DFT results

compound & symmetry & system & theory & remark & result \\
\hline
cubic WNa₂O₄ & - & - & DFT (PBEsol) & - & effective mass of electrons 0.52 m₀ \\
YAgSi & P-62m & - & AM05 & - & DOS near EF (about ±0.2 eV) 0.165 states/eV per atom \\
ordered Ga₀.₅Al₀.₅As₀.₅Sb₀.₅ & #156 & - & DFT-LDA & doubtful: the gap is so narrow that the bands may be inverted & effective mass of electrons 0.12 m₀ \\
Ti3MoAl8 & Imm2 & +1.5% biaxial strain in the (001) plane & MACE-MPA-0 (machine-learned potential) & - & volume 15.8 Å³ per atom \\
GaAuSeTe & #24 & - & SevenNet-l3i5+D3(BJ) (machine-learned potential) & - & ΔHf -0.20 eV/atom \\
ordered Sn₀.₃₇₅Si₀.₆₂₅ & #215 & under an applied pressure of 2 GPa & PBE+D3(BJ) & - & calculated smallest direct gap 0.582 eV \\
SnGe2Se2Te & P3m1 & -0.75% uniaxial strain along [11-20] & CHGNet 0.3.0 (machine-learned potential) & doubtful: it relaxed to a cell whose proportions differ from the given one's by over 8% & elastic strain energy -16.20 meV/atom; axial stress under uniaxial loading (tensile positive) -0.147 GPa \\
YScB2O6 & R-3 & +3% biaxial strain in the (0001) plane & HSE03 & - & calculated smallest direct gap 6.048 eV \\